{"compound": "Ba₂InSi₃", "space_group": "Cm, No. 8", "system": "in the unit cell of Ba₂InGa₃", "method": "rev-vdW-DF2", "average DOS within approximately ±0.2 eV of the Fermi level [states/eV per atom]": 0.574}
{"compound": "ReWS3Se", "space_group": "P3m1", "method": "r²SCAN+rVV10", "average DOS within approximately ±0.2 eV of the Fermi level [states/eV per atom]": 0.477}
{"compound": "CuRh₂V", "space_group": "Fm3̄m, No. 225", "method": "HSE06", "average DOS within approximately ±0.2 eV of the Fermi level [states/eV per atom]": 0.221, "average Fermi velocity [10⁵ m/s]": 3.879}
{"compound": "AgIn₂Zr", "space_group": "P4/mmm, No. 123", "method": "WC", "average DOS within approximately ±0.2 eV of the Fermi level [states/eV per atom]": 0.395, "average Fermi velocity [10⁵ m/s]": 5.695}
{"compound": "NbV", "space_group": "Cmmm, No. 65", "method": "r²SCAN+D3(BJ)-ATM", "average DOS within approximately ±0.2 eV of the Fermi level [states/eV per atom]": 1.458, "average Fermi velocity [10⁵ m/s]": 4.273, "orientationally averaged unscreened plasma frequency [eV]": 7.569, "direction-averaged ρλ [10⁻¹⁶ Ω m²]": 4.421}
{"compound": "Co₃Ga₄Mn", "space_group": "P4/mmm, No. 123", "system": "+1% [001] uniaxial strain", "method": "r2SCAN", "average DOS within approximately ±0.2 eV of the Fermi level [states/eV per atom]": 0.480, "near-E_F spin polarization [%]": 8.61, "maximum site-projected spin moment [μB]": 3.268, "elastic strain energy [meV atom⁻¹]": 7.592, "uniaxial stress (+ tensile, − compressive) [GPa]": -2.311}
{"compound": "ScPb", "space_group": "Cmcm", "method": "r2SCAN", "average DOS within approximately ±0.2 eV of the Fermi level [states/eV per atom]": 0.584, "average Fermi velocity [10⁵ m/s]": 4.453}
{"compound": "LuCoSi", "space_group": "P4/nmm", "method": "PBEsol", "average DOS within approximately ±0.2 eV of the Fermi level [states/eV per atom]": 0.760, "G_VRH [GPa]": 66.69, "modulus of elasticity (Hill average) [GPa]": 168.4, "C11 [GPa]": 205.2, "C12 [GPa]": 68.98, "C13 [GPa]": 95.29}
{"compound": "Mo3PtGeSi3", "space_group": "P4mm", "method": "r²SCAN+SOC", "average DOS within approximately ±0.2 eV of the Fermi level [states/eV per atom]": 0.677}
{"compound": "HfNb₄Ta₃", "space_group": "P4/mmm, No. 123", "method": "LDA", "average DOS within approximately ±0.2 eV of the Fermi level [states/eV per atom]": 1.550}
{"compound": "B19 IrW", "method": "TM", "average DOS within approximately ±0.2 eV of the Fermi level [states/eV per atom]": 0.611, "average Fermi velocity [10⁵ m/s]": 5.790}
{"compound": "Cu₅Nb", "space_group": "Cmmm, No. 65", "method": "PBEsol", "average DOS within approximately ±0.2 eV of the Fermi level [states/eV per atom]": 0.400}
{"compound": "RuW", "space_group": "Cmmm, No. 65", "system": "in the unit cell of TaRu", "method": "PBEsol", "average DOS within approximately ±0.2 eV of the Fermi level [states/eV per atom]": 0.523, "average Fermi velocity [10⁵ m/s]": 4.234, "orientationally averaged unscreened plasma frequency [eV]": 4.390, "direction-averaged ρλ [10⁻¹⁶ Ω m²]": 13.33}
{"compound": "Ag₂Ga₂LaSr", "space_group": "P3̄m1, No. 164", "system": "-1.2% [112̄0] uniaxial strain", "method": "r²SCAN+D3(BJ)-ATM", "average DOS within approximately ±0.2 eV of the Fermi level [states/eV per atom]": 0.896, "elastic strain energy [meV atom⁻¹]": 0.346, "uniaxial stress (+ tensile, − compressive) [GPa]": -0.431}
{"compound": "Co₂GaY₃", "space_group": "P4/mmm, No. 123", "system": "-0.75% isotropic strain within the (001) plane", "method": "r²SCAN+rVV10", "average DOS within approximately ±0.2 eV of the Fermi level [states/eV per atom]": 0.491, "near-E_F spin polarization [%]": -3.45, "maximum site-projected spin moment [μB]": 1.506}
{"compound": "STeTi", "space_group": "C2/m, No. 12", "method": "r²SCAN+rVV10", "average DOS within approximately ±0.2 eV of the Fermi level [states/eV per atom]": 0.272}
{"compound": "indium monobismuthide (InBi)", "space_group": "P4/nmm, No. 129", "system": "+2.4% isotropic strain within the (001) plane", "method": "WC", "remark": "doubtful", "average DOS within approximately ±0.2 eV of the Fermi level [states/eV per atom]": 0.373}
{"compound": "Pt₂Ru", "space_group": "I4/mmm, No. 139", "method": "r2SCAN", "average DOS within approximately ±0.2 eV of the Fermi level [states/eV per atom]": 0.929, "average Fermi velocity [10⁵ m/s]": 3.888}
{"compound": "YTi2N3", "space_group": "I4/mmm", "system": "at 1.5 GPa", "method": "HSE06", "average DOS within approximately ±0.2 eV of the Fermi level [states/eV per atom]": 0.280}
{"compound": "Ti4Zn", "space_group": "I4/mmm", "method": "r2SCAN", "average DOS within approximately ±0.2 eV of the Fermi level [states/eV per atom]": 1.204}
{"compound": "Au₂Ba₂CoO₂Se₂", "space_group": "I4/mmm, No. 139", "method": "rVV10", "average DOS within approximately ±0.2 eV of the Fermi level [states/eV per atom]": 0.507, "near-E_F spin polarization [%]": -72.05, "maximum site-projected spin moment [μB]": 1.957}
{"compound": "Al₂CuRu", "space_group": "Cm, No. 8", "method": "PBEsol", "average DOS within approximately ±0.2 eV of the Fermi level [states/eV per atom]": 0.184, "average Fermi velocity [10⁵ m/s]": 6.464, "G_VRH [GPa]": 57.31, "modulus of elasticity (Hill average) [GPa]": 153.7, "orientationally averaged unscreened plasma frequency [eV]": 4.013, "direction-averaged ρλ [10⁻¹⁶ Ω m²]": 20.99}
{"compound": "metallic silver (Ag)", "space_group": "Fm3̄m, No. 225", "system": "[110] axis strained by +2%, remaining dimensions unchanged", "measured": "unstrained Ag (Fm-3m): plasma energy 9.1 eV (300 K, infrared Drude fit)", "method": "LDA", "average DOS within approximately ±0.2 eV of the Fermi level [states/eV per atom]": 0.259, "average Fermi velocity [10⁵ m/s]": 14.29, "orientationally averaged unscreened plasma frequency [eV]": 9.306, "direction-averaged ρλ [10⁻¹⁶ Ω m²]": 8.226, "elastic strain energy [meV atom⁻¹]": 3.491, "uniaxial stress (+ tensile, − compressive) [GPa]": 3.776}
{"compound": "VSi2C3", "space_group": "P3m1", "method": "LAK", "average DOS within approximately ±0.2 eV of the Fermi level [states/eV per atom]": 0.180, "near-E_F spin polarization [%]": 72.93, "maximum site-projected spin moment [μB]": 0.924}
{"compound": "MoNiPtTa", "space_group": "Pmmm, No. 47", "method": "r2SCAN", "average DOS within approximately ±0.2 eV of the Fermi level [states/eV per atom]": 0.709, "average Fermi velocity [10⁵ m/s]": 3.824}
{"compound": "HfIrCu4", "space_group": "F-43m", "method": "WC", "average DOS within approximately ±0.2 eV of the Fermi level [states/eV per atom]": 0.739}
{"compound": "Cd₂Ti", "space_group": "P4/nmm, No. 129", "system": "in the unit cell of TiAg₂", "method": "r2SCAN", "average DOS within approximately ±0.2 eV of the Fermi level [states/eV per atom]": 0.618, "orientationally averaged unscreened plasma frequency [eV]": 4.756, "in-plane Drude plasma frequency [eV]": 4.946, "intraband plasma energy for polarisation parallel to the c axis [eV]": 4.352, "direction-averaged ρλ [10⁻¹⁶ Ω m²]": 12.21, "in-plane ρ_0 × λ (⊥ c) [10⁻¹⁶ Ω m²]": 11.86}
{"compound": "Cu₃HgTi₄", "space_group": "I4/mmm, No. 139", "method": "LDA", "average DOS within approximately ±0.2 eV of the Fermi level [states/eV per atom]": 1.200}
{"compound": "Ag2Cu3Al3", "space_group": "R32", "system": "on the lattice of Ag2Zn3Al3", "method": "LDA", "average DOS within approximately ±0.2 eV of the Fermi level [states/eV per atom]": 0.307}
{"compound": "AgCs₃Te", "space_group": "P6₃/m, No. 176", "system": "-1.5% [0001] uniaxial strain", "method": "r2SCAN", "remark": "doubtful", "average DOS within approximately ±0.2 eV of the Fermi level [states/eV per atom]": 0.353}
{"compound": "GaPTi₂", "space_group": "Cmcm, No. 63", "method": "r²SCAN+SOC", "average DOS within approximately ±0.2 eV of the Fermi level [states/eV per atom]": 0.523}
{"compound": "ordered MoGe₀.₅Si₁.₅", "space_group": "C2, No. 5", "method": "LDA", "average DOS within approximately ±0.2 eV of the Fermi level [states/eV per atom]": 0.262}